Computed values

* amorphous In-Zn oxide (In:Zn = 5:1), O atom (bonded to 3 In and 1 Zn; 3.83 Å from the defect) at interstitial H (charge +1; as a hydroxyl; nearest metals In at 2.6 Å, In at 2.8 Å, In at 2.9 Å, In at 2.9 Å and In at 3.1 Å): HSE06 on r2SCAN geometries (remark: such values missed their lab check; a learned potential made the glass) C_Q(¹⁷O) -2.11 MHz
* ScF3(100) at its fivefold site, ligand transfer F* + AlCl(CH3)2 → Cl* + AlF(CH3)2, which hands Cl to a top Sc atom (originally bonded to 5 F; already with 1 Cl in place of as many F), 1.62 nm² cell: r2SCAN+rVV10 (remark: other bonds change too) change in zero-point energy from the separated reactants to the separated products 0.01 eV
* α-In2Se3-type monolayer of GaInSe2Te with Se-Ga-Te-In-Se stacking from the bottom, relative to the polar form with its fourfold metal at the bottom, polarity-reversed form, own relaxed lattice: r2SCAN (remark: not checked against measurements; rough, as the gap is nearly or fully closed; the gap closes away from the polar form, so it's sensitive to the k-mesh) ΔE relative to the polar phase 289.05 meV per 5-atom cell
* sapphire (alumina), Os_{Al} defect, charge 0, spin 1/2, about C3 symmetry, nucleus: O with 4 Al at 1.84 to 1.98 Å, 3.85 Å from the atom with the most spin, mean of 3 alike: r2SCAN on HSE06 geometries (remark: in a test radical the isotropic part was over 25% off the all-electron value) ¹⁷O Fermi contact term -1.70 MHz, A_dip(¹⁷O) (A∥ = A_iso + 2A_dip) -0.43 MHz